Calculated properties

compound & case & functional & remark & result \\
\hline
Hf$_{0.5}$Zr$_{0.5}$O$_{2}$:Ce (Pca2₁, Ce on 6.25% of cation sites) & epitaxial constraint: polar phase (001), biaxial strain -2%, orientation of lowest energy for this phase, 1 SQS, Hf$_{15}$Zr$_{15}$Ce$_{2}$O$_{64}$ & DFT (PBEsol) & not checked against measurements & theoretical band gap (counting any defect levels) 2.12 eV \\
wurtzite GaN doped with 8.33% Er on the cation sites & 0 GPa, one Ga$_{44}$Er$_{4}$N$_{48}$ quasirandom supercell, lowest of the unconstrained ferroelectric switching paths found, 48 formula units & HSE06 on r²SCAN+rVV10 geometries & 4f levels left out & theoretical band gap (at the transition state) 3.00 eV \\
polar orthorhombic (Pca21) Hf0.5Zr0.5O2 with Lu on 6.25% of the cation sites and compensating vacancies on 1.56% of the O sites & stress-free, one quasi-random Hf15Zr15Lu2O63 cell & HSE06 hybrid DFT & not checked against measurements & theoretical band gap (counting any defect levels) 4.99 eV \\
polar orthorhombic (Pca21) ZrO2 with Gd on 6.25% of the cation sites and Nb on 6.25% of the cation sites & stress-free, one quasi-random Zr28Gd2Nb2O64 cell, lowest unconstrained path found for polarization reversal in 32 formula units & HSE06 on r²SCAN+rVV10 geometries & 4f levels left out & theoretical band gap (at the transition state) 4.86 eV \\
ZrO$_{2}$:Ge (Pca2₁, Ge on 6.25% of cation sites) & (111) film, biaxial strain ε = +1%, one quasi-random cation arrangement in a Zr$_{30}$Ge$_{2}$O$_{64}$ cell & DFT-LDA & not checked against measurements & theoretical band gap (counting any defect levels) 3.71 eV \\
Hf$_{0.5}$Zr$_{0.5}$O$_{2}$:Mn (Pca2₁, 6.25% cation-site substitution, 3.12% of O sites vacant for charge balance) & mechanically free, single SQS configuration Hf$_{15}$Zr$_{15}$Mn$_{2}$O$_{62}$, uniform polarization flip, spacer layers turn polar and polar layers turn into spacers & HSE06 on r²SCAN+rVV10 geometries & - & theoretical band gap (at the transition state) 3.89 eV \\
monoclinic (P21/c) ZrO$_{2}$ where Sc occupies 3.12% of the cation sites and F occupies 1.56% of the anion sites & stress-free, Zr$_{31}$ScO$_{63}$F SQS supercell, one configuration & HSE06 on r²SCAN+rVV10 geometries & not checked against measurements & theoretical band gap (counting any defect levels) 5.24 eV \\
Hf$_{0.5}$Zr$_{0.5}$O$_{2}$:Sr (Pca2₁, 6.25% cation-site substitution, 3.12% of O sites vacant for charge balance) & (111) film, biaxial strain ε = 0%, one quasi-random cation arrangement in a Hf$_{15}$Zr$_{15}$Sr$_{2}$O$_{62}$ cell & HSE06 on r²SCAN+rVV10 geometries & not checked against measurements & theoretical band gap (counting any defect levels) 5.12 eV \\